Computed values

At the HISS level, interstitial oxygen close to the interface between SiO2 and GaN(1-100) (amorphous SiO2 layer, 0.5 Å away from interface 1, bonded to 2 silicon atom(s) when the charge is 0 and 2 when it is -2) (remark: one site in one model; the defect moves or rebonds away from this site; not converged with the cell's size; the same calculation in HSE06 missed its lab check) shows an effective correlation energy U for defect charge q = -1 of -1.04 eV.
According to r2SCAN, S on C's site near the interface of SiO2 on the polar faces of 4H-SiC (1.2 Å into the 4H-SiC from interface 1, the Si face, (0001), of 4H-SiC against SiO2, at a site bonded to 4 Si) (remark: one site in one model; the same calculation in HSE06 missed its lab check) has an effective correlation energy U for defect charge q = +1 of 0.07 eV.